We ran r2SCAN+D4 on a LiGaSi₂O₆(001) slab (C2/c, No. 15) (9.9 Å slab) and found that its EA is 3.61 eV.